1. CaPb2Nb3O9 in #164: mBEEF electronic DOS in a window of about ±0.4 eV centered on the Fermi energy 0.350 states/eV per atom
2. Ti15Al6Bi2As in #69: r2SCAN+D3(BJ)+SOC electronic DOS in a window of about ±0.4 eV centered on the Fermi energy 0.817 states/eV per atom
3. L12 CoPt3, AFM ↑↑↓↓: MS0 electronic DOS in a window of about ±0.4 eV centered on the Fermi energy 1.427 states/eV per atom, largest local spin magnetic moment μ_spin 2.290 Bohr magnetons, E − E(parallel-spin start) 56.74 meV per Co atom; vs experimental value: CoPt3 (L1_2 ordered, Pm-3m): ordered moment = 1.64 μB (for Co, bulk, chemically ordered, polarized neutron scattering)
4. CrAu3 in #194, moments alternating up-down-up-down: GGA-PBEsol electronic DOS in a window of about ±0.4 eV centered on the Fermi energy 0.570 states/eV per atom, largest local spin magnetic moment μ_spin 3.581 Bohr magnetons, ΔE relative to the FM-initialised state -5.632 meV per Cr atom
5. Zr3TaMn8 in #160, spin polarization neglected: r²SCAN electronic DOS in a window of about ±0.4 eV centered on the Fermi energy 1.353 states/eV per atom
6. Ti3V3MoCo in Fmmm: LDA electronic DOS in a window of about ±0.4 eV centered on the Fermi energy 1.265 states/eV per atom
7. PtPd2Ga in Fmmm: TM electronic DOS in a window of about ±0.4 eV centered on the Fermi energy 0.592 states/eV per atom
8. W3ZrS7Te in #156, biaxially strained by -1.6% in the (0001) plane: r2SCAN+D3(BJ) electronic DOS in a window of about ±0.4 eV centered on the Fermi energy 0.147 states/eV per atom, strain energy per atom 8.523 meV atom⁻¹, avg. in-plane stress (+ = tension) -4.342 GPa